{"formula": "tetragonal P42/nmc ZrO2 with Te substituting 6.25% of the cations", "case": "stress-free, one quasi-random Zr30Te2O64 cell", "xc": "r²SCAN+rVV10", "mean Bader charge of Te [e]": 2.50, "mean Bader charge of Zr [e]": 2.69, "mean Bader charge of O [e]": -1.34}